Simulation summary

1. ScHf₃ZrAlN₂ (P3m1): PBEsol ΔEf -1.06 eV/atom
2. Sr₂HfRuO₆ (I4/m): SevenNet-l3i5 (machine-learned potential) ΔEf -2.58 eV/atom